Calculated properties

[r2SCAN+U] V₃O₆(AsO₄) [P4̄], along: 0 0 1: ideal tensile strength along c = 1.60 GPa, tensile strain at the peak stress = 12 %
[r2SCAN+U] SnV6O12 [I4/m], along: 0 0 1: ideal tensile strength along c = 18.9 GPa, tensile strain at the peak stress = 12 %